mBEEF predicts that Rb2ScSbTe4 (P2/m) (remark: doubtful) has a reciprocal of the direction-averaged inverse hole effective mass of 0.354 mₑ.
MACE-MPA-0 (machine-learned potential) predicts that Sc2Au6In (C2/m) has a volume per atom of 19 Å3/atom.
mBEEF gives MoBr4 (C2/m) a maximum site-projected spin moment of 0.941 Bohr magnetons.
r²SCAN+D3(BJ) gives a neutral Te vacancy (VTe) (6-fold site) in Te3As4 (R-3m) (49-atom simulation cell) a density of states N(E) averaged over approximately EF ± 0.4 eV of 0.350 states/eV per atom.
PBEsol+DMFT predicts that Ga-site Al (AlGa) in Hf2FeIr2CoGa2 (P-4m2) (Al doping level: 25%) has a largest persistent d-electron local moment in the paramagnet of 0.604 Bohr magnetons and a largest unscreened (instantaneous) d-shell local moment of 1.685 Bohr magnetons.
rev-vdW-DF2 gives a sheet of Hf5SSe9 (Cm) (2 layers thick) an EA of 5.2 eV.
PBEsol gives the (110) surface of ScAgCuIn (F-43m) (11.5 Å film) a surface formation energy of 1.3 J m-2.
SCAN+rVV10 predicts that S-site Br (BrS) in Cu2ZnSnSSe3 (P1) (sublattice concentration 1/4) (remark: doubtful: it includes the strain energy of another functional's geometry) has a ΔE_sub of 0.7 eV.